1. Ca$_2$ScMoO$_6$(001) surface [P2$_1$/c], top layer 2 O, then ScMo, from the bulk band edges: DFT-HSE06 CBM depth below vacuum 3.42 eV
2. BaMgMnF$_7$(12$\bar{1}$) surface [P2$_1$/c], top layer half a layer of F, then half a layer of F and F, from the bulk band edges: r²SCAN+U CBM depth below vacuum 5.67 eV
3. Tm2(C2O4)3·6H2O [P-1], (-121) surface, ending in TmC2O6H5 over CO3H, from the bulk band edges: r²SCAN+rVV10 (remark: 4f levels left out) CBM depth below vacuum 3.58 eV
4. BaIn2O4 [P21/c], (011) surface, ending in O (out of BaIn2O2) over BaIn2O (out of BaIn2O2) and 2 O, from the bulk band edges: DFT-r2SCAN CBM depth below vacuum 3.46 eV